{"compound": "Y2Pt6P", "space_group": "R-3m", "method": "PBEsol", "minimum optical phonon frequency ω_min at the Γ point (imaginary modes negative) [1/cm]": 59.28}
{"compound": "GaAl4As2Sb3", "space_group": "Cm", "method": "MACE-MPA-0 (machine-learned potential)", "minimum optical phonon frequency ω_min at the Γ point (imaginary modes negative) [1/cm]": 50.69}
{"compound": "Ta2CrS5Se", "space_group": "Cm", "method": "rVV10", "minimum optical phonon frequency ω_min at the Γ point (imaginary modes negative) [1/cm]": 88.25}
{"compound": "Y6AsSe5", "space_group": "C2/m", "method": "PET-OMAD-S (machine-learned potential)", "minimum optical phonon frequency ω_min at the Γ point (imaginary modes negative) [1/cm]": 77.00}
{"compound": "AcCN2F", "space_group": "P2_1/m", "method": "PBEsol", "minimum optical phonon frequency ω_min at the Γ point (imaginary modes negative) [1/cm]": 81.68}
{"compound": "V3W5", "space_group": "P4/mmm", "method": "MACE-MPA-0 (machine-learned potential)", "minimum optical phonon frequency ω_min at the Γ point (imaginary modes negative) [1/cm]": 59.46}
{"compound": "Hf2Co2In", "space_group": "P4/mbm", "method": "PET-OMat-S (machine-learned potential)", "minimum optical phonon frequency ω_min at the Γ point (imaginary modes negative) [1/cm]": 55.69}
{"compound": "K2MnI5", "space_group": "I4mm", "method": "PBEsol", "minimum optical phonon frequency ω_min at the Γ point (imaginary modes negative) [1/cm]": 13.28}